Computed values

[PET-MAD-S 1.6 (machine-learned potential)] Ga4Mg6Ba (P-6m2), neutral magnesium-site vacancy (11-fold site), 33-atom supercell, referenced to the pure elements: formation enthalpy = 1.27 eV
[DFT-HSE06] GaCoRuSi (F-43m), neutral gallium antisite on the silicon site, 32-atom supercell, referenced to the pure elements (remark: doubtful: it includes the strain energy of another functional's geometry): formation enthalpy = -0.31 eV
[WC] VMoSr4O8 (Cmmm), neutral strontium-site vacancy (site 2 of 2), 28-atom supercell, referenced to the pure elements (remark: doubtful: it includes the strain energy of another functional's geometry): formation enthalpy = 4.32 eV
[SevenNet-0 (machine-learned potential)] Y5Ga2Sn (Fmmm), neutral Ga vacancy, 32-atom cell, from the pure elements: formation enthalpy = 1.77 eV
[TM] La2PdSi3 (Fmmm), neutral La vacancy (next to 4 Pd and 8 Si), 24-atom cell, from the pure elements (remark: doubtful: it includes the strain energy of another functional's geometry): formation enthalpy = 4.75 eV
[PET-OMat-S+D3(BJ) (machine-learned potential)] perovskite CsCaH3 (Pm-3m), neutral H vacancy, 40-atom cell, from the pure elements: formation enthalpy = 1.17 eV
[DFT-r2SCAN] Sc2MnPt9 (P4/mmm), neutral N interstitial, 24-atom cell, from the pure elements (remark: doubtful: it includes the strain energy of another functional's geometry): formation enthalpy = 2.59 eV
[r²SCAN+D3(BJ)-ATM] K2AuSb (Cmcm), neutral K interstitial, 32-atom cell, from the pure elements (remark: doubtful: it includes the strain energy of another functional's geometry): formation enthalpy = 1.12 eV
[r²SCAN+D3(BJ)-ATM] CaCs2H4 (I4/mmm), neutral calcium self-interstitial, 35-atom supercell, referenced to the pure elements (remark: doubtful: it includes the strain energy of another functional's geometry): formation enthalpy = 2.64 eV
[SevenNet-0 (machine-learned potential)] Sn2Hf3Se5Te5 (P1), neutral tellurium self-interstitial, 30-atom supercell, referenced to the pure elements (remark: doubtful: it includes the strain energy of another functional's geometry): formation enthalpy = 1.21 eV
[r²SCAN+D4] In8Se7S (P3m1), neutral Se vacancy (site 2 of 7), 48-atom cell, from the pure elements (remark: doubtful: it includes the strain energy of another functional's geometry): formation enthalpy = 2.61 eV
[DFT (LDA)] Cd3Mg2S4Te (R3m), neutral magnesium self-interstitial, 40-atom supercell, referenced to the pure elements (remark: doubtful: it includes the strain energy of another functional's geometry): formation enthalpy = 1.29 eV
[DFT-r2SCAN] AlGaRh2Mn2Ti2 (P-4m2), neutral aluminum antisite on the gallium site, 32-atom supercell, referenced to the pure elements (remark: doubtful: the cells may be in different spin or electronic states, so their differences needn't come from the stated change): formation enthalpy = -0.68 eV
[DFT-HSE06] Ni5TiSi (P4/mmm), neutral silicon antisite on the titanium site, 28-atom supercell, referenced to the pure elements (remark: doubtful: it includes the strain energy of another functional's geometry): formation enthalpy = 0.02 eV
[rev-vdW-DF2] Zn4ScLa (F-43m), neutral zinc-site vacancy, 24-atom supercell, referenced to the pure elements (remark: doubtful: it includes the strain energy of another functional's geometry): formation enthalpy = 1.25 eV
[TM] SnZrScC (P-6m2), neutral tin self-interstitial, 32-atom supercell, referenced to the pure elements (remark: doubtful: it includes the strain energy of another functional's geometry): formation enthalpy = 3.63 eV